DFT results

HfFe4Cu (F-43m) was studied in r²SCAN, where its Fermi-level density of states equals 0.38 per eV per atom. Y4Fe3C5 (C2/m) was studied in r²SCAN, where its Fermi-level density of states equals 0.34 per eV per atom. Within r²SCAN, Ca3Ga3Al2 (Cmcm) is found to have a Fermi-level density of states of 0.27 per eV per atom. Within r²SCAN, Sr2CaPd4As3 (P-4m2) is found to have a Fermi-level density of states of 0.46 per eV per atom. Within r²SCAN, Pd3Ge (Pm-3m) is found to have a Fermi-level density of states of 0.25 per eV per atom. Sc3Au5 (P4/mmm) was studied in r²SCAN, where its Fermi-level density of states equals 0.45 per eV per atom. Sr2IrPdN (P4/mmm) was studied in r²SCAN, where its Fermi-level density of states equals 0.30 per eV per atom. Within r²SCAN, ZnGa5Al4 (C2/m) is found to have a Fermi-level density of states of 0.36 per eV per atom.